Computed values

1. intermetallic Pd2CuAg (space group #166): r²SCAN permittivity at 633 nm (ε1) -8.4, permittivity at 633 nm (ε2) 17
2. Br8KSbSr2 (space group #10): r2SCAN+rVV10 hole mass (at 5° from the normal to the ab plane) 0.82 m_e, hole mass (at 5° from a) 1.8 m_e, hole mass (along b) 9.8 m_e
3. intermetallic Mg4Pd2Sn5 (space group #10): r²SCAN plasma frequency 5.97 eV, rms Fermi velocity 9.00 ×10⁵ m/s, resistivity times mean free path 13.8 ×10⁻¹⁶ Ω m², lowest plasma frequency 4.60 eV, highest plasma frequency 7.71 eV, resistivity times mean free path along best axis 9.73 ×10⁻¹⁶ Ω m²
4. CCo2ScSi (space group #63): r²SCAN plasma frequency 3.12 eV, rms Fermi velocity 3.88 ×10⁵ m/s, resistivity times mean free path 20.6 ×10⁻¹⁶ Ω m², lowest plasma frequency 2.80 eV, highest plasma frequency 3.50 eV, resistivity times mean free path along best axis 17.1 ×10⁻¹⁶ Ω m²
5. intermetallic RuPdGa2 (space group #123): r²SCAN interband ε2 (0.5 eV) 7.9, interband ε2 (0.75 eV) 17, interband ε2 (1 eV) 17, interband ε2 (1.25 eV) 18, interband ε2 (1.5 eV) 23, interband ε2 (2 eV) 15
6. Ni5Al3Si2 (nickel aluminum silicide) (space group #63): r²SCAN mean Bader basin volume (Ni) 15.3 Å³, mean Bader basin volume (Al) 6.2 Å³, mean Bader basin volume (Si) 13.1 Å³
7. Na3Ho2SbSe6 (space group C2/m): r2SCAN+rVV10 shifted to the HSE06 gap refractive index at 589 nm (perpendicular to the ab plane) 2.73, refractive index at 589 nm (along b) 3.04, refractive index at 589 nm (along a) 3.05
8. La2AuGa2 (space group C2/m): r²SCAN nearest neighbours (Ga–Ga) 2.52 Å, nearest neighbours (Au–Ga) 2.66 Å, nearest neighbours (La–Ga) 3.21 Å
9. BaSnSb2 (space group I4/mcm): r2SCAN+rVV10 interband ε2 (3 eV) 15, interband ε2 (5 eV) 6.9
10. KCoTiSe3 (potassium cobalt titanium selenide) (space group #11): r²SCAN quadrupole coupling size (Co) 28.4 MHz, highest NQR line (Co) 5.99 MHz, field gradient Vzz (Ti) -2.09 ×10²¹ V/m², field gradient's asymmetry (Ti) 0.01, quadrupole coupling size (Ti) 12.5 MHz, highest NQR line (Ti) 2.67 MHz
11. CaBi2HfO6 (space group R3): r2SCAN shifted to the HSE06 gap + spin-orbit coupling onset of direct absorption at 1 per μm 3.75 eV, calculated onset above band gap 0.05 eV, onset of direct absorption at 10 per μm 3.84 eV, direct absorption at 589 nm 0.00 per μm, efficiency of an ideal solar cell 0.5 μm thick by direct absorption 0.4 %
12. intermetallic TaMoIr2 (space group #139): r²SCAN nearest neighbours (Mo–Ir) 2.78 Å, nearest neighbours (Ta–Ir) 2.78 Å
13. CdO6PbSe2 (space group #148): r²SCAN electrons per atom (filled shells, Pb 6s) 1.9, band centre from the valence band top (filled shells, Pb 6s) -5.83 eV, electrons per atom (filled shells, Pb 6p) 0.9, band centre from the valence band top (filled shells, Pb 6p) -3.32 eV, electrons per atom (filled shells, Cd 4d) 9.9, band centre from the valence band top (filled shells, Cd 4d) -6.78 eV
14. AsN3Ti4 (space group #194): r²SCAN mean Bader basin volume (Ti) 8.4 Å³, mean Bader basin volume (As) 19.9 Å³, mean Bader basin volume (N) 11.7 Å³
15. MnInPuCl6 (manganese indium plutonium chloride) (space group #163): r2SCAN+U magnetic moment 0.00 μB/atom
16. iron tungstate (FeWO4) (space group #65): r2SCAN+U nearest neighbours (W–O) 1.90 Å, nearest neighbours (Fe–O) 2.00 Å